First-principles data

Crystal  Symmetry  Method  Remark  E_form [eV per atom]
tetragonal ordered Mg0.5Zn0.25Hg0.25S  P-42m  PBEsol  -  -1.0
MgNbSb  P4/nmm  rev-vdW-DF2  -  -0.3
tetragonal Hf2AuCu  P4/mmm  r2SCAN  -  -0.3
Ba2CaB2Se5S  P1  HSE06  -  -1.3
monoclinic strontium indium oxide  P21  r2SCAN  -  -2.1
cubic Ni4TiGe3  Im-3m  r2SCAN  -  -0.2
cubic Sr3MgO  Pm-3m  OFR2  -  -1.1
tetragonal ordered Zn0.2Cd0.8Se  I-4  r2SCAN  -  -0.8
Hf2GaO  R3m  r2SCAN  -  -1.4
MgZnS2  R3m  r2SCAN  -  -1.3
Sn2Ge3Si3  Cmm2  PBEsol  -  0.1
tetragonal Ni2CuGa4  I4/mmm  SevenNet-l3i5 (machine-learned potential)  -  -0.3
tetragonal Au3Si  I4/mcm  RPA@r²SCAN  doubtful: it includes the strain energy of another functional's geometry  0.2
monoclinic Na2PbGeSe4  Cm  PET-MAD-S 1.6 (machine-learned potential)  -  -0.8
orthorhombic RhGaS  Pmn21  HSE06  -  -0.7
monoclinic CrAgSe4  P2/m  LDA  doubtful: it includes the strain energy of another functional's geometry  -0.1
tetragonal CuZr2As3  P-4m2  r2SCAN  -  -0.8
W6MoRh  Cmmm  r2SCAN  -  0.1
monoclinic Ba2ZnO2Cl2  C2/m  WC  doubtful: it includes the strain energy of another functional's geometry  -2.3
monoclinic Rb2Zn2OS2  C2/m  r2SCAN  -  -1.3
tetragonal Al2SiTe  I-42d  PBEsol  -  -0.1
monoclinic KRbAuBr3F  Pm  r2SCAN  -  -1.5
monoclinic Ag2SiS3  C2/c  AM05  doubtful: it includes the strain energy of another functional's geometry  -0.2
Y4InZn  P4/mmm  HSE06  -  -0.3
rhombohedral YZr3Co6Al2  R3m  PET-OMat-S (machine-learned potential)  -  -0.4
SrScPt2Ga4  Amm2  PBEsol  -  -0.8
tetragonal CuBS2  I-42d  HSE06  doubtful: it includes the strain energy of another functional's geometry  -0.5
cubic K3TeH  Pm-3m  PBEsol  -  -0.7
trigonal ordered Mg0.5Cd0.5S0.25Se0.75  P3m1  PET-MAD-S 1.6+D3(BJ) (machine-learned potential)  -  -1.1
trigonal beryllium selenide  P-3m1  N12  doubtful: it includes the strain energy of another functional's geometry  -0.6
monoclinic ordered BeSiP1.5Sb0.5  C2  optB88-vdW  doubtful: it includes the strain energy of another functional's geometry  -0.3
tetragonal RbKZnO2  I4mm  SevenNet-l3i5 (machine-learned potential)  -  -1.3